Computed values

Task: estimate the transition-state theory on ωB97M-V//r2SCAN+rVV10 result for butanethiol adsorbed on silicon (100)-(2×1) surface in which every dimer carries one NH2 group and one hydrogen atom (NH2 always on the same side of the row) (1.18 nm² cell, gas at 10 Pa) (remark: not checked against measurements).
Answer: log10 of the equilibrium fractional coverage by the intact molecule at 250 °C, ignoring reactions -7.6

Q: What does rev-vdW-DF2 give for an ordered monolayer of the phosphonic acid C10H6F17O3P (R-PO(OH)2 → RPO3H* + ½ H2, R = 1H,1H,2H,2H-perfluorodecyl) on bare TiN(100) surface (3.74 molecules per nm², 2 per cell)?
A: The tail gauche bond count is 2 per cell, the average number of molecule–surface bonds is 2.5 per molecule and the bond length ⟨r(O_mol–Ti_surf)⟩ is 2.23 Å.